{"formula": "Mo2N", "sg": "I41/amd", "case": "randomly placed N vacancies, 3.1 per 100 lattice sites, or 9% of the N sites", "xc": "PBEsol", "remark": "the perfect host distorts too; even the perfect host changes shape in PBEsol, so it may not keep this structure", "mass per unit volume [g cm⁻³]": 9.70, "volume change relative to the perfect crystal with the same number of lattice sites (uncertainty at least 0.5 percentage points) [%]": -1.8}